DFT results

tetragonal RhFeSc₂ (#123) / r²SCAN / R(450 nm): 43 % / R(550 nm): 51 % / R(633 nm): 48 % / R(650 nm): 49 %
monoclinic Pt₂Pd₃Sc₄ (#12) / r²SCAN / R(450 nm): 37 % / R(550 nm): 44 % / R(633 nm): 50 % / R(650 nm): 51 %
hexagonal Ni₂AsS₂ (#194) / r2SCAN+rVV10 / R(450 nm): 60 % / R(550 nm): 49 % / R(633 nm): 52 % / R(650 nm): 53 %
orthorhombic InAg₅Mg₂ (#55) / r²SCAN / R(450 nm): 75 % / R(550 nm): 75 % / R(633 nm): 75 % / R(650 nm): 75 %
hexagonal Pt₂MgYP₂ (#194) / r²SCAN / R(450 nm): 31 % / R(550 nm): 44 % / R(633 nm): 58 % / R(650 nm): 59 %
hexagonal Ga₆Pd₄Y (#187) / r²SCAN / R(450 nm): 56 % / R(550 nm): 67 % / R(633 nm): 69 % / R(650 nm): 70 %
BaSrNiCu (R3m) / r2SCAN+rVV10 / R(450 nm): 48 % / R(550 nm): 51 % / R(633 nm): 47 % / R(650 nm): 45 %
orthorhombic TaZrCr₂O₈ (#65) / r2SCAN+U / R(450 nm): 18 % / R(550 nm): 15 % / R(633 nm): 13 % / R(650 nm): 13 %
monoclinic Zn₃Ni₂Zr₂ (#12) / r²SCAN / R(450 nm): 49 % / R(550 nm): 55 % / R(633 nm): 58 % / R(650 nm): 60 %
orthorhombic PtLu₂Si (#38) / r²SCAN / R(450 nm): 53 % / R(550 nm): 54 % / R(633 nm): 52 % / R(650 nm): 52 %
tetragonal Sn₂Mg₂Ba (#129) / r²SCAN / R(450 nm): 56 % / R(550 nm): 49 % / R(633 nm): 42 % / R(650 nm): 41 %
orthorhombic Zr₆GaN₄ (#63) / r²SCAN / R(450 nm): 52 % / R(550 nm): 51 % / R(633 nm): 57 % / R(650 nm): 58 %
Dy3Tl5 (Cmcm) / r²SCAN / R(450 nm): 57 % / R(550 nm): 59 % / R(633 nm): 62 % / R(650 nm): 62 %
cubic Al₁₂Nb (#204) / r²SCAN / R(450 nm): 72 % / R(550 nm): 70 % / R(633 nm): 73 % / R(650 nm): 73 %
monoclinic La₄SiSbSe₂ (#10) / r2SCAN+rVV10 / R(450 nm): 33 % / R(550 nm): 30 % / R(633 nm): 29 % / R(650 nm): 29 %
AgAu2Zn3 (Cmmm) / r²SCAN / R(450 nm): 62 % / R(550 nm): 69 % / R(633 nm): 77 % / R(650 nm): 79 %